Computed values

- Nb2MnAl3 in P6_3/mmc: DFT-r2SCAN log moment slope with log volume 1.01, hydrostatic bulk modulus 147 GPa